Simulation summary

cubic wolfram (W) [#229], (322)-oriented surface, unreconstructed, vicinal to (211) by RPBE on rescaled PBEsol geometries (remark: not checked against measurements) -> work function 4.04 eV [experiment: W (Im-3m): work function 4.6 eV]
Ni [Fm-3m], (7 -1 1) surface, unreconstructed, vicinal to (100) by RPBE on rescaled PBEsol geometries (remark: not checked against measurements) -> work function 4.59 eV
cubic titanium mononitride (TiN) [#225], (553)-oriented surface, unreconstructed, vicinal to Ti-ended (111), second lowest-energy edge termination in PBEsol at midway chemical potentials, whose least coordinated atom is Ti with 2 neighbours, with 0.33 fewer N atoms per period than the crystal and its terraces would have by r2SCAN+rVV10 on rescaled PBEsol geometries (remark: not checked against measurements; run without spin, though a magnetic state lies lower) -> work function 4.26 eV [experiment: TiN (Fm-3m): work function 3.75 eV]